First-principles data

r2SCAN meta-GGA gives Pt7Zn (Fm-3m, cubic) a shear modulus G of 67 GPa and an E-modulus of 185 GPa.

r2SCAN meta-GGA predicts that MgO6Sb2 (P-31m, trigonal) has a shear modulus G of 70 GPa and an E-modulus of 179 GPa.

r2SCAN meta-GGA predicts that BaCuScSe3 (Cmcm, orthorhombic) has a shear modulus G of 32 GPa and an E-modulus of 80 GPa.

r2SCAN meta-GGA gives B12C2LiNa (Imma, orthorhombic) a shear modulus G of 222 GPa and an E-modulus of 468 GPa.

r2SCAN meta-GGA gives NbNi2Si2 (I4/mmm) a shear modulus G of 92 GPa and an E-modulus of 241 GPa.

r2SCAN meta-GGA gives N2ScZr2 (R-3m, rhombohedral) a shear modulus G of 106 GPa and an E-modulus of 264 GPa.

r2SCAN meta-GGA gives ScNiAs (P63/mmc) a shear modulus G of 67 GPa and an E-modulus of 170 GPa.

r2SCAN meta-GGA predicts that BaCs2O8Rb2SrTh2 (C2/m, monoclinic) has a shear modulus G of 34 GPa and an E-modulus of 86 GPa.

r2SCAN+rVV10 predicts that skutterudite Sn3Ir2Te3 (R-3) has a shear modulus G of 59 GPa and an E-modulus of 147 GPa.

r2SCAN meta-GGA gives Co2Ge3 (P-3m1, trigonal) a shear modulus G of 37 GPa and an E-modulus of 102 GPa.

r2SCAN+rVV10 predicts that thortveitite-type In2O7Si2 has a shear modulus G of 69 GPa and an E-modulus of 183 GPa.

r2SCAN meta-GGA predicts that Al2CoZr6 (P-62m, hexagonal) has a shear modulus G of 58 GPa and an E-modulus of 148 GPa.

r2SCAN meta-GGA predicts that CsCl-type CoSi (Pm-3m) has a shear modulus G of 92 GPa and an E-modulus of 242 GPa.

DFT-LDA gives Pd4Te (P-421c, tetragonal) a shear modulus G of 30 GPa and an E-modulus of 86 GPa.

r2SCAN meta-GGA gives blue gold (AuIn2) a shear modulus G of 23 GPa and an E-modulus of 61 GPa.

r2SCAN+rVV10 predicts that GaLa3Te2 (Fddd, orthorhombic) has a shear modulus G of 29 GPa and an E-modulus of 73 GPa.

r2SCAN+rVV10 predicts that CoGa2 (Fddd) has a shear modulus G of 52 GPa and an E-modulus of 139 GPa.

r2SCAN meta-GGA predicts that PtRh (R-3m, rhombohedral) has a shear modulus G of 111 GPa and an E-modulus of 295 GPa.

r2SCAN meta-GGA gives N3OZr4 (Pm-3m, cubic) a shear modulus G of 136 GPa and an E-modulus of 345 GPa.

r2SCAN meta-GGA gives TiTa6V12WS38 (P-3) a shear modulus G of 28 GPa and an E-modulus of 68 GPa.

r2SCAN+rVV10 gives Bi4O7 (P-1, triclinic) a shear modulus G of 43 GPa and an E-modulus of 111 GPa.

r2SCAN meta-GGA predicts that GaMn2O8RhZn2 (P43212, tetragonal) has a shear modulus G of 64 GPa and an E-modulus of 173 GPa.

r2SCAN+rVV10 gives S13Sc2Zr5 (P-1, triclinic) a shear modulus G of 26 GPa and an E-modulus of 63 GPa.

r2SCAN+U gives AlIrV2O8 (C2/m) a shear modulus G of 64 GPa and an E-modulus of 172 GPa.